DFT results

We ran r²SCAN on hydrogen interstitial close to the amorphous SiO2/amorphous InGaZnO4 interface (distance to interface 1 = 1.0 Å, in a-InGaZnO4, CN(O) = 1 at q = +1, CN(Ga) = 2 at q = -1) (remark: one site in one model; one charge is only metastable; the same calculation in HSE06 missed its lab check) and found that its ε(+1/0) − E_VBM, a-InGaZnO4 is 4.64 eV and its ε(+1/-1) − E_VBM, a-InGaZnO4 is 2.74 eV.